Computed values

The H-N pair (interstitial H and interstitial N) in Cu [Fm-3m] (108-site supercell, 5.07 Å apart, sharing no host neighbours, H beside 6 Cu, N beside 6 Cu) was studied in r2SCAN meta-GGA (remark: not checked against measurements), where its binding energy E_b (positive values indicate an attractive interaction) equals -0.004 eV.
Within rev-vdW-DF2 on r²SCAN+rVV10 geometries, an Li adatom on suspended graphene with a double vacancy in which 4 of the edge carbons are substituted by N (remark: the same calculation in r2SCAN+rVV10 missed its lab check) is found to have an E_ads at the most favorable site, referenced to the isolated atom, positive for binding of 5.11 eV and a most favorable site energy, adatom on the perfect sheet as reference of -3.80 eV.
The Ru-N pair (Ru on Al's site and interstitial N) in Al [Fm-3m] (108-site supercell, 4.29 Å apart, sharing 1 host neighbour, N beside 4 Al) was studied in PBEsol on rescaled r²SCAN geometries (remark: not checked against measurements; takes r2SCAN's k-mesh correction, which is too large for this functional; may not be converged with the k-mesh), where its binding energy E_b (positive values indicate an attractive interaction) equals 0.084 eV.
Within r²SCAN+rVV10, one Re atom on free-standing monolayer 1H-MoS2 with two neighbouring empty S columns (remark: this method missed its lab check; a second code binds it more weakly) is found to have an E_ads at the most favorable site, referenced to the isolated atom, positive for binding of 5.91 eV and a ΔE_TS for atom permeation, referenced to the gas-phase atom of -3.96 eV.
Ta adatom on a free-standing 1T-HfS2 monolayer containing a single top-layer S vacancy was studied in rev-vdW-DF2 on r²SCAN+rVV10 geometries (remark: the same calculation in r2SCAN+rVV10 missed its lab check), where its E_ads at the most favorable site, referenced to the isolated atom, positive for binding equals 5.95 eV, its ΔE_TS for atom permeation, referenced to the gas-phase atom equals -3.51 eV, its most favorable site energy, adatom on the perfect sheet as reference equals -0.44 eV and its energy at the top of the pass-through path measured from the adatom state on the pristine monolayer equals 2.00 eV.
single Na atom on S-deficient freestanding monolayer 1T-TiS2, with a closest pair of S atoms removed from the top and bottom surfaces was studied in rev-vdW-DF2 on r²SCAN+rVV10 geometries (remark: the same calculation in r2SCAN+rVV10 missed its lab check; includes a lasting relaxation of the sheet; the empty opening is metastable), where its E_ads at the most favorable site, referenced to the isolated atom, positive for binding equals 2.73 eV, its ΔE_TS for atom permeation, referenced to the gas-phase atom equals -0.78 eV, its most favorable site energy, adatom on the perfect sheet as reference equals 0.10 eV and its energy at the top of the pass-through path measured from the adatom state on the pristine monolayer equals 2.04 eV.
Within rev-vdW-DF2 on r²SCAN+rVV10 geometries, single Sn atom on defective monolayer h-BN (free-standing, 4-atom vacancy: one N and its three first neighbours) (remark: the same calculation in r2SCAN+rVV10 missed its lab check) is found to have an E_ads at the most favorable site, referenced to the isolated atom, positive for binding of 5.96 eV and a most favorable site energy, adatom on the perfect sheet as reference of -5.44 eV.
Within HSE06+rVV10 on r²SCAN+rVV10 geometries, single-atom Mo on a free-standing graphene monolayer with a C divacancy (remark: the same calculation in r2SCAN+rVV10 missed its lab check) is found to have an E_ads at the most favorable site, referenced to the isolated atom, positive for binding of 6.85 eV, a ΔE_TS for atom permeation, referenced to the gas-phase atom of -5.26 eV, a most favorable site energy, adatom on the perfect sheet as reference of -6.58 eV and an energy at the top of the pass-through path measured from the adatom state on the pristine monolayer of -4.99 eV.
one Y atom on substrate-free monolayer 1H-MoSe2 with one vacant Mo site was studied in HSE06+rVV10 on r²SCAN+rVV10 geometries (remark: the same calculation in r2SCAN+rVV10 missed its lab check), where its E_ads at the most favorable site, referenced to the isolated atom, positive for binding equals 10.93 eV, its ΔE_TS for atom permeation, referenced to the gas-phase atom equals -6.63 eV, its most favorable site energy, adatom on the perfect sheet as reference equals -8.85 eV and its energy at the top of the pass-through path measured from the adatom state on the pristine monolayer equals -4.55 eV.
Within r²SCAN+rVV10, one titanium atom on free-standing monolayer 1H-WSe2 with a vacancy of one tungsten and three of its selenium neighbours (cut from the upper face) (remark: this method missed its lab check) is found to have an E_ads at the most favorable site, referenced to the isolated atom, positive for binding of 6.61 eV, a ΔE_TS for atom permeation, referenced to the gas-phase atom of -6.50 eV, a formation energy at the most stable site, referenced to bulk Ti of -1.73 eV, an E_TS for penetration vs. bulk Ti of -1.62 eV, a most favorable site energy, adatom on the perfect sheet as reference of -5.06 eV and an energy at the top of the pass-through path measured from the adatom state on the pristine monolayer of -4.96 eV.
Within RPBE on r²SCAN+rVV10 geometries, one W atom on free-standing monolayer 1H-MoTe2 with one Te vacancy in the upper face (remark: the same calculation in r2SCAN+rVV10 missed its lab check) is found to have an E_ads at the most favorable site, referenced to the isolated atom, positive for binding of 5.37 eV, a ΔE_TS for atom permeation, referenced to the gas-phase atom of -0.81 eV, a most favorable site energy, adatom on the perfect sheet as reference of -4.31 eV and an energy at the top of the pass-through path measured from the adatom state on the pristine monolayer of 0.26 eV.
isolated Bi atom on a suspended pristine 1H-TaS2 monolayer was studied in RPBE on rev-vdW-DF2 geometries (remark: the same calculation in r2SCAN+rVV10 missed its lab check), where its E_ads at the most favorable site, referenced to the isolated atom, positive for binding equals 1.44 eV and its ΔE_TS for atom permeation, referenced to the gas-phase atom equals 4.27 eV.
single W atom on freestanding graphene with a divacancy whose 4 edge carbons each bind a single H was studied in r²SCAN+rVV10 (remark: this method missed its lab check; a lower state that displaces an atom of the sheet isn't counted), where its E_ads at the most favorable site, referenced to the isolated atom, positive for binding equals 0.76 eV, its formation energy at the most stable site, referenced to bulk W equals 7.60 eV and its most favorable site energy, adatom on the perfect sheet as reference equals -0.17 eV.
Within PBEsol on rescaled r²SCAN geometries, the substitutional-interstitial Ti-C pair (Ti on the Ir site) in cubic Ir [Fm-3m] (supercell size: 108 sites) (remark: not checked against measurements; the interaction reaches far, so further shells and periodic images may matter) is found to have a binding energy E_b in the most energetically favorable arrangement identified (positive values indicate attraction) of 0.310 eV.
Within RPBE on r²SCAN+rVV10 geometries, one nickel atom on free-standing graphene with a six-atom hole (one ring) whose 6 rim atoms each carry one fluorine atom (remark: the same calculation in r2SCAN+rVV10 missed its lab check; a lower state that displaces an atom of the sheet isn't counted) is found to have an E_ads at the most favorable site, referenced to the isolated atom, positive for binding of 1.15 eV and a most favorable site energy, adatom on the perfect sheet as reference of -0.39 eV.
Within HSE06-D3(BJ) on r²SCAN+rVV10 geometries, atomic phosphorus (one atom) on a freestanding monolayer h-BN nanosheet with a single N-site vacancy (the relaxed defect's two sides differ, and one is called the upper) (remark: barely checked against measurements) is found to have a binding energy E_b at the lowest-energy site (with respect to the isolated atom, positive for binding) of 7.57 eV and an energy relative to an adatom on the pristine sheet (at its deepest site) of -7.40 eV.